LDA+SOC run on SnPtS4 (P-3m1) finished: computed smallest direct gap = 1.192 eV
WC run on B1 MgS finished: computed band gap = 2.8 eV
PBE+U run on K4Cu3NiF12 (Im-3m) finished: computed gap between filled and empty bands at the mesh's k-points, which can be wider than the band gap (0 if under 0.1 eV) = 0.00 eV
GFN1-xTB (tight binding) run on Ga₂AlP₂As (P3m1) finished: bulk modulus = 65 GPa
PBE+U run on Ba₃Eu₂Nb₄O₁₅ (P3̄m1) finished: largest spin moment on one atom = 6.720 μB
GGA-PBEsol run on LuInGaAlO₆ (Cm) (remark: doubtful) finished: hole mass (harmonic mean over directions) = 2.165 m_e
PET-MAD-S 1.6+D3(BJ) (machine-learned potential) run on LiAgH₂ (Pmn2₁) finished: bulk modulus = 43 GPa
LAK run on TaMoSe₄ (P6̄m2), +3% uniaxial strain along [11-20] finished: computed band gap = 0.0 eV
DFT-LDA run on LaOBiSe₂ (P4/nmm) finished: volume = 24 Å³/atom
r²SCAN run on In₆N₅P (P3m1) finished: lattice constant a = 3.634 Å, lattice constant c = 17.90 Å, density = 6.407 g/cm³, mean distance to the nearest neighbour = 2.197 Å
GGA-PBE run on AuCoAs₂ (P3̄m1), +1.5% biaxial strain in the (10-10) plane finished: volume = 17 Å³/atom
PBE+D3(BJ) run on BiSb₃Se₂Te₄ (R3m), +3% biaxial strain in the (0001) plane, other dimensions held finished: energy relative to the unstrained cell = 16.48 meV/atom, mean in-plane stress, positive in tension = 2.742 GPa
r2SCAN+rVV10 run on Ti3MoSi3Ge (Pm) (remark: doubtful: it includes the strain energy of another functional's geometry) finished: formation energy = -0.4 eV/atom
DFT-LDA run on Ge₂Si (I4̄m2), +1% biaxial strain in the (001) plane finished: energy relative to the unstrained cell = 1.881 meV/atom, mean in-plane stress, positive in tension = 1.411 GPa
PBE+D3(BJ) run on Ta2WMoSe8 (Pmm2), +2.4% biaxial strain in the (010) plane finished: volume = 21 Å³/atom
GGA-PBE run on AlB₄N₅ (R3m), -1% biaxial strain in the (10-10) plane finished: electron effective mass = 0.50 m_e
GGA-PBE run on MnPBr (Pca2₁), no spin finished: energy relative to the ferromagnetic start = 314.9 meV per Mn atom
PBEsol+U run on calcite-type FeBO₃ (remark: not the ground state) finished: magnetic moment = 1.0 μB/atom
revPBE+D3(BJ) run on 2H-SnS₂, -3.6% biaxial strain in the (0001) plane, other dimensions held finished: energy relative to the unstrained cell = 32.83 meV/atom, mean in-plane stress, positive in tension = -7.377 GPa
GGA-PBE run on Ba₄PbHf₅O₁₅ (P4/mmm) finished: hole mass (harmonic mean over directions) = 1.596 m_e
GGA-PBEsol run on NaTl-type LiCd finished: formation energy = -0.3 eV/atom
GGA-PBEsol run on ordered InSb₀.₅As₀.₅ (P4̄m2) finished: volume = 31 Å³/atom
HSE06@PBE run on Bi₂SeTe₂ (R3m) finished: computed band gap = 0.7 eV [observed: Bi2SeTe2 (R-3m): band gap 0.3 eV]
PBEsol+D3(BJ) run on MgH₂O₂, nanosheet finished: electron effective mass = 0.62 m_e